## RaAlInTe4 (I222), -1.2% uniaxial strain along [100]
r²SCAN results
remark: without LO-TO splitting
ω_max(Γ): 310 1/cm

## BaSrGe (F-43m)
r²SCAN results
remark: without LO-TO splitting
ω_max(Γ): 115 1/cm

## lanthanum gold silicide LaAu2Si2 (I4/mmm)
PBEsol results
remark: without LO-TO splitting
ω_max(Γ): 427 1/cm

## Mn2SnS4 (Cmmm)
HSE06 results
remark: without LO-TO splitting
ω_max(Γ): 311 1/cm

## InAl4BAs6 (P3m1)
r²SCAN results
remark: without LO-TO splitting
ω_max(Γ): 616 1/cm

## titanium nickel germanide TiNiGe (Pnma), +2% uniaxial strain along [010], other dimensions held
PBEsol results
remark: without LO-TO splitting
ω_max(Γ): 304 1/cm

## Sn3Ge8Pb (P3m1), -2.25% biaxial strain in the (11-20) plane
optPBE-vdW results
remark: without LO-TO splitting
ω_max(Γ): 252 1/cm

## intermetallic Ni4Au (R-3m), at 4 GPa
CHGNet 0.3.0 (machine-learned potential) results
remark: without LO-TO splitting
ω_max(Γ): 284 1/cm

## rubidium sodium rhodium fluoride Rb2NaRhF6 (Fm-3m)
B1WC results
remark: without LO-TO splitting
ω_max(Γ): 562 1/cm

## L12 FePd3 (Pm-3m), +3% biaxial strain in the (110) plane
SevenNet-l3i5 (machine-learned potential) results
remark: without LO-TO splitting
ω_max(Γ): 232 1/cm

## Ti2Ag (I4/mmm)
r²SCAN results
remark: without LO-TO splitting
ω_max(Γ): 295 1/cm

## Ag2NiAl3 (P4/mmm)
PBEsol results
remark: without LO-TO splitting
ω_max(Γ): 341 1/cm

## β-KrF2 (P42/mnm)
BEEF-vdW results
remark: without LO-TO splitting
ω_max(Γ): 497 1/cm

## intermetallic Re3Ga (Fm-3m)
LDA results
remark: without LO-TO splitting
ω_max(Γ): 203 1/cm

## gallium antimonide Ga2Sb (P63/mmc), +2.4% uniaxial strain along [0001], other dimensions held
r²SCAN results
remark: without LO-TO splitting
ω_max(Γ): 127 1/cm

## WPtS3Se (Cm)
rVV10 results
remark: without LO-TO splitting
ω_max(Γ): 379 1/cm